WC gives TiTaSi4 (P2_1/m) a volume of 14.4 Å³ per atom.
WC gives a neutral Au antisite on the Ni site (AuNi) (next to 1 Au, 3 Cu, 6 Ni and 4 Sn) in Ni4AuCuSn2 (R-3m) (32-atom supercell) a density of states within about 0.4 eV of the Fermi level of 0.514 states/eV per atom.
PBEsol predicts that Pb2SnSe3 (P-3m1) has a lattice constant a of 4.273 Å, a lattice constant c of 10.49 Å, a density of 7.706 g/cm³, a mean distance to the nearest neighbour of 3.012 Å and a shortest distance between two atoms of 2.982 Å.
PBE+D3(BJ) gives a neutral Ta-on-Hf antisite (site 2 of 2) in Hf2TaS5Se (P3m1) (36-atom cell, from the pure elements) a defect formation energy of 1.82 eV.
PET-MAD-S 1.6 (machine-learned potential) predicts that a sheet of Ga2SeS (P-3m1) (layer count 1) (remark: doubtful: it includes the strain energy of another functional's geometry) has an energy of formation of -0.72 eV per atom.
rev-vdW-DF2 predicts that I substituting for Te (next to 3 Mo) in TiMoTe4 (P-6m2) (1 in 16) has a lattice constant a of 3.635 Å, a lattice constant c of 13.82 Å, a mean distance from the doped site to its 3 nearest neighbours of 2.768 Å and a change in volume per atom of 0.218 %.
PBE predicts that the (110) surface of CuInTe2 (I-42d) (thickness t = 8.7 Å) has an ionization potential of 4.59 eV.
PBEsol predicts that the (101) surface of LaMn2Si2 (I4/mmm) (thickness t = 7.4 Å) has a density of states within about 0.2 eV of the Fermi level of 0.855 states/eV per atom, a spin polarisation near the Fermi level of -5.84 % and a largest spin moment on one atom of 2.580 μB.
PBE0@PBE predicts that the (11-20) surface of rhombohedral perovskite CsGeBr3 (thickness t = 8.0 Å) has an electron affinity of 2.56 eV.
In experiments on SiO2 (phase not stated), the electron affinity is 0.9 eV. HSEsol gives the (100) surface of stishovite (SiO2) (thickness t = 6.3 Å) an electron affinity of 3.72 eV.
PBEsol gives ZnSc2O4 (R3m) (remark: doubtful) a hole mass (harmonic mean over directions) of 2.442 m_e.
LDA predicts that a sheet of YOI (P4/nmm) (layer count 1) has an energy of formation of -3.23 eV per atom.
r²SCAN gives the (100) surface of La2Si3N4O3 (P-42_1m) (thickness t = 3.9 Å) an ionization potential of 4.65 eV.
PBEsol gives the (11-20) surface of In5As4Sb (R3m) (6.6 Å film) a computed band gap of 0.32 eV.
PBEsol gives a substitutional As impurity at the Sn site (AsSn) (3-fold site) in Ge2Si3C3Sn2 (R3m) (sublattice concentration 1/8) a density of states within about 0.4 eV of the Fermi level of 0.158 states/eV per atom.
PBE+D3(BJ) gives a (110) film of AlAs (approximately 14 Å thick, with Sb on the outermost As sites) an electron affinity of 4.35 eV.